When BaSrFe2Rh2P4 [C222, #21] is calculated with SevenNet-0 (machine-learned potential), the E_form is -0.90 eV/atom.

We ran DFT (PBEsol) on Ga2PSb [C2/m, #12] and found that its E_form is -0.04 eV/atom.

We ran hybrid DFT (HSE06) on Na2LiTlI4 [Cmmm] (remark: doubtful: it includes the strain energy of another functional's geometry) and found that its alloy formation enthalpy from the Cmmm parent compounds Na3TlI4 and Li3TlI4 is -9.637 meV atom⁻¹.

When CoZnSi [P2_1/m, #11] (at the lattice parameters of CoAlSi) is calculated with DFT (r2SCAN), the electron-phonon mass enhancement parameter λ is 0.247 and the electron mean free path λ (300 K) is 8.580 nm.

In experiments on unstrained V3Si (A15, Pm-3n), the density is 5.7 g/cm³. When A15 V3Si (-1% [110] uniaxial strain) is calculated with DFT (r2SCAN), the crystallographic density Dx is 5.879 g/cm3, the average distance from each atom to its closest neighbor is 2.383 angstrom, the shortest Si nearest-neighbour distance is 2.609 angstrom, the d_max from Si to its first coordination shell is 2.622 angstrom and the strain averaged over the two transverse directions is 0.416 %.

We ran MACE-MPA-0 (machine-learned potential) on Cd2Hg2SSe3 [P3m1, #156] and found that its volume is 29.6 A^3/atom.

We ran r2SCAN-L on Ti4RhCu3 [P4mm] and found that its DOS near EF (about ±0.2 eV) is 0.662 states/eV per atom.

When MgPb3S4 [C2/m, #12] is calculated with DFT (LDA) (remark: doubtful: it includes the strain energy of another functional's geometry), the E_form is -0.80 eV/atom.

When PtPd6Ag [Fm-3m, #225] is calculated with r2SCAN+SOC, the DOS near EF (about ±0.2 eV) is 1.353 states/eV per atom.

We ran HISS+SOC on TaP [I4_1md, #109] (-3.6% [001] uniaxial strain) and found that its volume is 15.2 A^3/atom.

When SrSb2O4 [C2/m, #12] is calculated with DFT (r2SCAN) (remark: doubtful: it includes the strain energy of another functional's geometry), the E_form is -2.07 eV/atom.

We ran hybrid DFT (HSE06) on Zr2CrN [R-3m, #166] and found that its E_form is -0.77 eV/atom.

We ran hybrid DFT (HSE06) on ScZrRh2 [P4/mmm, #123] and found that its B0 is 155 GPa.

We ran DFT (PBEsol) on HfTi2V6Mn3 [Immm, #71] and found that its DOS near EF (about ±0.4 eV) is 1.032 states/eV per atom, its arithmetic mean of the Voigt and Reuss shear moduli is 54.12 GPa, its Hill-averaged Young's modulus is 148.3 GPa, its maximum zone-centre vibrational frequency of the computational cell is 308.6 cm^-1, its alloy formation enthalpy from the Immm parent compounds TiV2Mn and HfV2Mn is 3.856 meV atom⁻¹ and its Hill-averaged Poisson ratio is 0.370.

We ran hybrid DFT (HSE06) on Y3Au3Ag3Al2Ga [Imm2, #44] (+1.2% [001] uniaxial strain) and found that its volume is 19.7 A^3/atom.

We ran vdW-DF2 on IrPdHf2 [Fm-3m, #225] and found that its E_form is -0.82 eV/atom.

When AlSc3O6 [R3, #146] is calculated with DFT (r2SCAN) (remark: doubtful), the harmonic average of the effective mass of holes over crystal directions is 1.425 mₑ.

When LuScSe2BrCl [Pmm2] (on the lattice of LuScS2BrCl) is calculated with r2SCAN+D3(BJ), the lowest optical phonon frequency at Γ (imaginary shown as negative) is 53.94 cm^-1.

We ran vdW-DF2 on VNO5 [P4/nmm] and found that its computed band gap Eg is 1.05 eV.

We ran hybrid DFT (HSE06) on Hf2Zr2C [P-3m1, #164] and found that its computed band gap Eg is 0.00 eV.

When WAs2 [C2/m, #12] (+2% [010] uniaxial strain) is calculated with hybrid DFT (HSE06), the computed band gap Eg is 0.00 eV.

We ran HSEsol on HfNb2TaC4 [P2/m, #10] and found that its volume is 11.2 A^3/atom.

We ran DFT (r2SCAN) on Mg2Cd3S2Te3 [Imm2, #44] and found that its E_form is -0.88 eV/atom.

We ran DFT (r2SCAN) on Co3Ag2Ni3 [P3m1] and found that its volume is 12.4 A^3/atom.

We ran BEEF-vdW on Ga3AlSeTeS4 [Cm, #8] and found that its DOS near EF (about ±0.4 eV) is 0.083 states/eV per atom.

We ran DFT (r2SCAN) on NiCu2 [P-3m1, #164] (+1.5% [11-20] uniaxial strain) and found that its cell length a is 2.490 angstrom, its c-axis length is 6.126 angstrom, its crystallographic density Dx is 9.280 g/cm3, its average distance from each atom to its closest neighbor is 2.486 angstrom, its shortest Ni nearest-neighbour distance is 2.486 angstrom and its d_max from Ni to its first coordination shell is 2.530 angstrom.

When NaSnBr3 [Cmc2_1, #36] ((010) plane strained biaxially by +1.5%) is calculated with r2SCAN+rVV10, the d_max from Sn to its first coordination shell is 3.283 angstrom and the out-of-plane strain normal to (010) is -1.394 %.

When Ge4CuSSe4 [R3m, #160] is calculated with MACE-MPA-0 (machine-learned potential), the c44 is 3.19 GPa, the Hill-averaged Poisson ratio is 0.344, the vL (polycrystal) is 2.752 km s⁻¹, the aggregate shear-wave velocity VS is 1.342 km s⁻¹ and the elastic Debye temperature θD is 157.2 K.

We ran SevenNet-l3i5 (machine-learned potential) on MnCo7 [Fm-3m, #225] (remark: without LO-TO splitting) and found that its ω_max(Γ) is 306 cm^-1.

When Mg2YIr2 [I4/mmm, #139] (at the lattice parameters of Mg2YFe2) is calculated with hybrid DFT (HSE06), the DOS near EF (about ±0.2 eV) is 0.303 states/eV per atom.

When YLu3Zn2In2 [I4mm, #107] is calculated with DFT (r2SCAN), the volume is 23.1 A^3/atom.

When ScGaAl2N4 [Pm] (-1.5% biaxial strain in the (100) plane) is calculated with DFT (r2SCAN), the computed smallest direct gap is 3.872 eV.